{"formula": "Si(100) 2×1 with both atoms of every dimer bearing one Cl", "case": "etch step Cl2(g) → Cl (near the surface, with no covalent bond to it) + Cl (on a further Si), with none of the surface's bonds parted (the first reaction of Cl2 near the Si-Ge back bond of (*Ge)SiCl3; once the site has reacted with 2 Cl2; Ge in place of three of the site's Si neighbours), 1.18 nm² surface cell", "xc": "r2SCAN+rVV10", "remark": "includes the strain of a crowded layer", "Cl···Cl separation in the transition state, a bond that is broken [angstrom]": 2.55, "lower-bound estimate of the imaginary harmonic frequency at the transition state [cm⁻¹]": 137}